First-principles data

Y$_{2}$NiSi$_{2}$ (C2/m) by r2SCAN meta-GGA → shortest interatomic distance 2.373 Å
LiInSi$_{2}$O$_{6}$ pyroxene by r2SCAN meta-GGA → shortest interatomic distance 1.598 Å